r2SCAN+rVV10 run on (10-10) slab in vacuum with 6 cation layers cleaved from bulk wurtzite AlN (space group P6_3mc), 1 La (on Al) per 92 Å² 3×2 cell, clean faces, dopants at the film centre (remark: not checked against measurements; the k-mesh can miss a band edge) finished: E_vac − E_VBM at the surface with the higher E_vac = 5.75 eV, lower of the two faces' vacuum levels minus the valence band edge energy = 5.64 eV, EEA on the high-vacuum-level side of the film = 2.71 eV, χ (surface with lower E_vac) = 2.60 eV, calculated E_gap (counting any surface states) = 3.05 eV
HISS run on interstitial O near the interface of amorphous HfO2 on monolayer MoS2, 3.7 Å into the amorphous HfO2 from interface 2, bonded to 1 Hf + 1 O at charge +1, bonded to 3 Hf at charge -2 (remark: one site in one model; a metastable level in HSE06; the defect moves or rebonds away from this site; not converged with the cell's size; its depth differs with its charge; the same calculation in HSE06 missed its lab check) finished: (0/-1) charge transition level above the VBM of monolayer MoS2 = 2.10 eV
r2SCAN+rVV10//rev-vdW-DF2 run on reaction Ni(dmap)2* → Ni(dmap)* + dmap* on Ni/Si-terminated NiSi(111) precovered with 7.8 Ni per nm², 1.54 nm² cell, dmap: 1-dimethylamino-2-propoxide (remark: the same calculation in rev-vdW-DF2 missed its lab check on clean surfaces' barriers; the barrier may be too high, as the path starts above the reactants' lowest state; DFT didn't follow the whole path) finished: Ea from the adsorbed reactant = 0.28 eV, ETS − E(gas-phase reactant) = -3.35 eV
rev-vdW-DF2//r2SCAN+rVV10 run on InN (0001) surface, 2×2, In adatoms, otherwise adsorbate-free, neutral B atom on In's site, 1.30 nm² simulation cell (remark: r2SCAN+rVV10 missed its lab check; includes a rearrangement of the surface) finished: 5th-layer-to-adatom segregation energy (negative if favourable) = 0.72 eV, segregation energy to an adatom-bearing site of the outermost atomic layer from the fifth (negative values favor segregation) = -1.49 eV
r²SCAN run on Pt [Fm-3m], Br(i) defect, in 1 bar HBr + 1 bar H2, provided no compound precipitates (remark: not checked against measurements; run without spin, though r2SCAN would give the crystal moments; the small cell strains the interstitial, raising its energy) finished: base-10 logarithm of the solid solubility of bromine at 100 °C in atoms per matrix atom = -104.2, base-10 logarithm of the solid solubility of bromine at 400 °C in atoms per matrix atom = -60.2, base-10 logarithm of the solid solubility of bromine at 800 °C in atoms per matrix atom = -39.7
HSE06 on r2SCAN geometries run on amorphous In-Ga-Zn oxide (In:Ga:Zn = 4:1:1), O atom (of a hydroxyl; neighbours Zn at 1.98 Å (which has 4 O), In at 2.17 Å (6 O); H at 0.968 Å; 0.97 Å from the defect) at interstitial H (charge -1; as a hydroxyl; nearest metals Zn at 2.4 Å, In at 2.7 Å, In at 3.1 Å, Ga at 3.1 Å and Ga at 3.2 Å) (remark: such values missed their lab check; a learned potential made the glass; it may ionize in a larger cell; metals trap two of the electrons, and in HSE06 such forms are almost never as stable as charge +1; includes a lasting rearrangement of the glass; the sign means little, as η is near 1) finished: ¹⁷O C_Q = -6.54 MHz, ηQ = 0.91
PBEsol run on Y at the Cu(111)/α-Al2O3(0001) coincidence interface with Al-terminated α-Al2O3, 1 solute per 0.72 nm², 13:4 surface unit cell match, twist angle 13.9°, Al2O3 strain -4.2% and -4.2% (remark: the same calculation in r2SCAN missed its lab check; an idealized interface, with no sites tried inside the Al2O3; the cell's two interfaces act on each other across the thin layer; a lower, rearranged form isn't counted; the fracture surfaces are metastable) finished: Δ(2γ_int) per solute atom in the Rice-Wang model, solute on the Cu fracture surface (negative = embrittling) = 1.22 eV
LDA on r2SCAN+rVV10 geometries run on vacuum-separated Hf0.5Zr0.5O2 (101) slab containing 8 cation planes and constructed from the non-centrosymmetric orthorhombic structure (space group Pca2_1), c-axis polarization, alternating hafnium and zirconium planes, HF uptake of 3 per 37 Å² per side (remark: not checked against measurements; includes the effect of the field from its faces' net charge; the bare film is only metastable; it may have no barrier to the lower form; only metastable) finished: E_ads per HF on the clean slab (negative if exothermic) = -2.186 eV
rev-vdW-DF2 run on clean wurtzite ZnO(10-10) slab, ordered monolayer of the phosphonic acid C10H6F17O3P (R-PO(OH)2 → RPO3H* + H*, R = 1H,1H,2H,2H-perfluorodecyl, H* on a surface anion) (remark: not checked against measurements; a small difference, which magnifies errors) finished: grafting energy per additional molecule between grafting densities of 1.99 and 2.39 nm⁻² (negative = favourable) = -4.5 eV, grafting energy per additional molecule between grafting densities of 2.39 and 2.98 nm⁻² (negative = favourable) = -4.2 eV
rev-vdW-DF2 run on elementary step CH3CH* + * → CH2CH* + H* on Rh(100) (remark: this method missed its lab check) finished: Ea from the adsorbed reactant = 0.49 eV
HISS run on Si on C's site near the interface of nitrided SiO2 on the polar faces of 4H-SiC, 3.8 Å into the 4H-SiC from interface 1, the Si face, (0001), of 4H-SiC against nitrided SiO2, at a site bonded to 4 Si (remark: one site in one model; shallow levels aren't counted) finished: equilibrium defect charge at EF − EV = 0, referenced to the 4H-SiC valence band = 1 e, stable defect charge in the n-type limit (EF = E_CBM) of 4H-SiC = 0.00 e
r²SCAN run on La substituting for Hf at the (110) twin boundary in monoclinic HfO2, substituting on the most open Hf site, charge -1, one solute atom per 1.15 nm² (remark: not checked against measurements; no finite-size charge correction) finished: impurity segregation energy with respect to a substitutional lattice site in bulk HfO2 (negative if bound) = -0.52 eV
PBEsol run on diffusion of the Ti vacancy along the coincidence interface of C54 TiSi2(001) with Si-terminated 3C-SiC(111), supercell of 3:7 surface unit cells, 10.7° in-plane rotation, 1.6% and 1% strain applied to SiC, indexed with a < b < c (remark: the same calculation in r2SCAN missed its lab check; an idealized interface) finished: E_segr vs the same defect in bulk TiSi2 (<0 = bound) = -1.97 eV
r2SCAN on HSE06 geometries run on zircon-type HfSiO4, Ti(Hf)–P(Si) complex, -3 charge state, S = 1, near-C1 symmetry finished: total hafnium spin population = 0.05 electrons, total oxygen spin population = 0.23 electrons, total phosphorus spin population = 0.01 electrons, total silicon spin population = 0.02 electrons, total titanium spin population = 1.68 electrons
r²SCAN run on indium zinc oxide (amorphous, 1 In per 2 Zn), O atom (bonded to 2 In and 2 Zn; 2.94 Å from the defect) at an O vacancy (charge +2; the missing O was bonded to 2 In and 2 Zn; nearest metals Zn at 2.2 Å, In at 2.5 Å, Zn at 2.6 Å, In at 2.6 Å and Zn at 3.3 Å) (remark: such values missed their lab check; a learned potential made the glass) finished: ¹⁷O C_Q = -2.47 MHz, ηQ = 0.89
HSE06 run on baddeleyite (ZrO2), Sc(Zr)–Nb(Zr) complex, charge +1, spin 1/2, about C1 symmetry, nucleus: Zr with 7 O at 2.06 to 2.26 Å, 2.26 Å from the atom with the most spin (remark: a lower, rearranged state exists; the isotropic part lacks core polarization) finished: anisotropic component (A∥ − A_iso)/2 of the ⁹¹Zr hyperfine tensor = 0.44 MHz
HSE06 on r2SCAN geometries run on indium gallium oxide (amorphous, 1 In per 5 Ga), O atom (bonded to 2 In and 1 Ga; 2.53 Å from the defect) at interstitial H (charge -1; as a hydroxyl; nearest metals Ga at 2.3 Å, Ga at 2.7 Å, Ga at 2.7 Å, Ga at 2.7 Å and In at 2.8 Å) (remark: such values missed their lab check; a learned potential made the glass; metals trap two of the electrons, and in HSE06 such forms are almost never as stable as charge +1; includes a lasting rearrangement of the glass) finished: ¹⁷O C_Q = 4.61 MHz
r2SCAN+rVV10 run on Q³ α-cristobalite SiO2(101) surface (4.9 SiOH nm⁻²), band of the wag of CH2 bonded to C and N (mixed with the umbrella of CH3 bonded to C; the lower in wavenumber of 2 such; one mode per cell) at the reacting site after the step O-H* + SiMe3(NEt2) → O-SiMe2(NEt2)* + CH4, slab model with a cell area of 1.6 nm² (remark: such values missed their lab check in r2SCAN+rVV10; the product may have lower forms) finished: harmonic normal-mode frequency = 1376 cm^-1, vibrational wavenumber in the harmonic approximation with hydrogen exchanged for deuterium = 1057 cm^-1
r²SCAN run on Ta [Im-3m], (123)[-1-11] shear loading, all other σij = 0 (remark: past the first instability in r2SCAN) finished: minimum phonon frequency over q-points commensurate with a small supercell at a shear strain of 17.5% (excluding acoustic modes at Γ, imaginary given as negative) = -0.38 THz
LAK on r2SCAN geometries run on gallium zinc oxide (amorphous, 1 Ga per 5 Zn), Ga atom (bonded to 4 O at 1.81 to 1.88 Å) (the higher in coupling of 2 such), defect-free quenched configuration #5 (remark: such values missed their lab check; a learned potential made the glass) finished: ⁷¹Ga quadrupolar coupling constant C_Q = 16.2 MHz
harmonic transition-state theory on RPBE//rev-vdW-DF2 run on the reaction Nb(CH3)* → Nb* + CH3* on Si-terminated NbSi2(10-12) precovered with 9.8 Si per nm², 1.53 nm² cell (remark: the surface itself rearranges) finished: log10 of the forward rate coefficient in s⁻¹ at 200 °C = 4.7, log10 of the forward rate coefficient in s⁻¹ at 300 °C = 5.9, log10 of the forward rate coefficient in s⁻¹ at 400 °C = 6.7, log10 of the reverse rate coefficient in s⁻¹ per surface site at 300 °C, for unit coverages of the reacting species = 1.6
r2SCAN with semicore states run on non-crystalline In–Ga–Zn oxide with [In]:[Ga]:[Zn] = 5:1:6, O atom (bonded to 4 Zn at 1.96 to 2.04 Å), defect-free quenched configuration #6 (remark: such values missed their lab check; a learned potential made the glass) finished: ¹⁷O C_Q = -2.46 MHz
HISS run on diamond-cubic Ge [Fd-3m], In(Ge)–In(Ge) complex, N↑ − N↓ equivalent to 0 μB at q = 0 and 1 μB at q = -1 (remark: the pair isn't bound at some charges) finished: mass-weighted structural difference ΔQ = (Σ mi ΔR_i²)^½ between charge states 0 and -1 = 2.52 amu^½ Å, maximum atomic displacement between charge states 0 and -1 = 0.13 angstrom
HSE06 on r2SCAN+rVV10 geometries run on rock salt Al0.75Sc0.25N with Ca on 4.17% of the cation sites and O on 4.17% of the anion sites, stress-free, one quasi-random Al34Sc12Ca2N46O2 cell (remark: not checked against measurements) finished: valence-band-edge shift from the wurtzite phase, referenced to the anions = 0.67 eV, CBO with respect to the wurtzite phase (anion-aligned, positive if higher than in wurtzite) = -0.77 eV
HSE06 on r2SCAN geometries run on amorphous Ga-Zn oxide (Ga:Zn = 5:1), H atom (neighbours Zn at 1.74 Å (which has 4 O), Ga at 2.03 Å (3 O); nearest O at 2.48 and 2.61 Å; H at 1.82 Å) with the most spin in its sphere at an O vacancy holding two H (charge +1; as two H on metals; the missing O was bonded to 2 Ga and 1 Zn; nearest metals Ga at 1.8 Å, Ga at 2.2 Å, Zn at 2.3 Å, Ga at 2.9 Å and Ga at 3.2 Å) (remark: a learned potential made the glass; the structure isn't a minimum in HSE06; this form is never the stable one in HSE06) finished: spin-up minus spin-down s-electron count in the atomic PAW sphere = 0.262 electrons
r2SCAN+rVV10 run on wurtzite Al0.67Sc0.33N with Si on 2.08% of the cation sites and C on 2.08% of the anion sites, stress-free, one quasi-random Al31Sc16SiCN47 cell, uniform polarization reversal through the layered hexagonal structure finished: mean anion displacement relative to the cations = 1.038 angstrom, effective charge per anion over the polarization reversal path = -3.04 e
r²SCAN run on As-for-Si substitution near the SiO2/Si3N4 interface, 1.1 Å into the amorphous SiO2 from interface 2, at a site bonded to 1 N + 3 O, Fermi level at the VBM of amorphous Si3N4, against grey As and Si (remark: one site in one model; not checked against measurements) finished: formation energy, charge state +1 = 5.33 eV, formation energy, charge state 0 = 5.44 eV, formation energy, charge state -1 = 5.96 eV
HSE06-D3(BJ)//r2SCAN+rVV10 run on bare (010) surface of β-Ga2O3, reaction Ga* + 3 HCl(g) + 2 N2H4(g) → Ga vacancy holding 3 H + GaCl3(N2H4)2(g) at a top Ga atom (originally bonded to 3 O), in-plane supercell area: 1.37 nm2 (remark: not checked against measurements; the surface is metastable, as it has a lower form) finished: energy change of the overall reaction per etched atom = -6.31 eV
HSE06 run on α-Al2O3 [R-3c], Zn(Al)–Cl(O) complex, charge +1, spin 1/2, about C1 symmetry, nucleus: Al with 6 O at 1.85 to 1.96 Å, 1.96 Å from the atom with the most spin (remark: the isotropic part lacks core polarization) finished: ²⁷Al isotropic hyperfine coupling constant = -14.8 MHz, ²⁷Al anisotropic hyperfine constant b (A∥ = a + 2b) = 0.93 MHz
PBEsol on r2SCAN geometries run on Cu-site Mg in amorphous Cu50Zr50, site-averaged (remark: not checked against measurements; a learned potential made the glass; only 1 site gave a value; sites were chosen for an easy hop of the host's atom) finished: attractive interaction energy with a neighbouring Cu vacancy (negative if repulsive) = 0.43 eV
optB86b-vdW on r2SCAN geometries run on NiSi2 [Fm-3m], Cd diffusion by exchange with a vacancy, occupying the Si lattice site, associated with a missing Si atom (remark: not checked against measurements) finished: binding energy of the solute–vacancy pair (positive values mean binding) = -0.19 eV
HSE06 on r2SCAN geometries run on amorphous Ga-Zn oxide (Ga:Zn = 2:1), O atom (bonded to 2 Ga and 1 Zn; 2.45 Å from the defect) at an O vacancy with one H 2.0 Å away (charge -1; as H on metal; the missing O was bonded to 2 Ga and 2 Zn; the metals nearest to the vacant site are Ga at 1.5 Å, Zn at 1.6 Å, Ga at 2.0 Å, Zn at 2.7 Å and Zn at 2.8 Å) (remark: such values missed their lab check; a learned potential made the glass; metals trap two of the electrons) finished: ¹⁷O C_Q = 5.37 MHz